DFT results

orthorhombic IrLa2Ni (Amm2, no. 38) by DFT-r2SCAN => G-modulus 19.3 GPa, modulus of elasticity 53.4 GPa, transverse contraction ratio 0.38, theoretical density 9.38 g cm⁻³, modulus of hydrostatic compression 73.5 GPa, universal anisotropy 0.97
tetragonal N5ScZr4 (I4/m, no. 87) by DFT-r2SCAN => stiffness coefficient c16 30.5 GPa
eta6-Cu5Sn4 (C2, no. 5) by DFT-r2SCAN => resistivity–mean free path product along the worst axis 15.1 ×10⁻¹⁶ Ω m²
orthorhombic Na2NpO5Rb (Immm, no. 71) by r²SCAN shifted to the HSE06 gap+SOC => refractive index in the long-wavelength limit 1.87, ion-clamped dielectric constant 3.49, RI at 589 nm 1.93, long-wavelength birefringence 0.044, optical anisotropy Δn (589 nm) 0.023, Abbe value 16
orthorhombic Lu5O12Y3 (I212121, no. 24) by DFT-r2SCAN => energy separation between the two highest valence bands 0.01 eV
tetragonal Ga2PdPtSr (P4/nmm, no. 129) by DFT-r2SCAN => Sr 4d partial density of states at the Fermi level per eV per Sr atom 0.40, Pd 4d partial density of states at the Fermi level per eV per Pd atom 0.29, Pt 5d partial density of states at the Fermi level per eV per Pt atom 0.25, Ga 4s partial density of states at the Fermi level per eV per Ga atom 0.074, Ga 4p partial density of states at the Fermi level per eV per Ga atom 0.51
tetragonal Ca5In4Zn (P4/mmm, no. 123) by DFT-r2SCAN => NN Ca–Zn separation 3.21 Å, NN Ca–In separation 3.31 Å
orthorhombic HgBr2·H2O (Cmc21, no. 36) by r²SCAN+rVV10 => CBM effective mass 0.36 mₑ
Rb3Ag2HgF9 (P-3m1) by DFT-HSE06 => largest absolute integrated magnetization in any Ag atomic sphere 0.53 μ_B, largest absolute integrated magnetization in any F atomic sphere 0.16 μ_B
Sc2NiGe2 (P4/mbm) by DFT-r2SCAN => Sc 3d partial density of states at the Fermi level per eV per Sc atom 0.61, Ni 3d partial density of states at the Fermi level per eV per Ni atom 0.50, Ge 4s partial density of states at the Fermi level per eV per Ge atom 0.025, Ge 4p partial density of states at the Fermi level per eV per Ge atom 0.14
Pd5ZnSe (P4/mmm) by DFT-r2SCAN => resistivity–mean free path product along the worst axis 34.8 ×10⁻¹⁶ Ω m²
monoclinic Ba2Cs3S6U (C2/m, no. 12) by r²SCAN+rVV10 => magnetization M 0.08 Bohr magnetons per atom
tetragonal AgAu9Cu2 (P4/mmm, no. 123) by DFT-r2SCAN => unscreened plasma energy of the conduction electrons 7.56 eV, smallest principal Drude plasma energy ħω_p 7.46 eV, −ε_1/ε_2 at 633 nm 2.4, solar absorptance of an opaque sample 21 %, VLT (10 nm film) 51 %, width of the hyperbolic region 0.00 eV
tetragonal B2CrW (I41md, no. 109) by DFT-r2SCAN => G-modulus 212 GPa, modulus of elasticity 509 GPa, transverse contraction ratio 0.20, theoretical density 11.3 g cm⁻³, modulus of hydrostatic compression 285 GPa, universal anisotropy 0.14
orthorhombic GaGd2Ge (Amm2, no. 38) by DFT-r2SCAN => V_zz at the Ga nucleus -6.14 ×10²¹ V/m², quadrupole asymmetry parameter for gallium 0.85, magnitude of C_Q(Ga) 25.4 MHz, highest zero-field quadrupole resonance frequency of the Ga nuclei 14.1 MHz, V_zz at the Ge nucleus -6.09 ×10²¹ V/m², quadrupole asymmetry parameter for germanium 0.53
Sm3ONSe2 (C2/m) by DFT-r2SCAN => CBM effective mass 0.98 mₑ